First-principles data

* ScIr2In (#225): PBEsol volume 16.2 Å^3/atom
* Ga2Sb2TeS3Se2 (P1): HISS calculated E_g (direct) 2.409 eV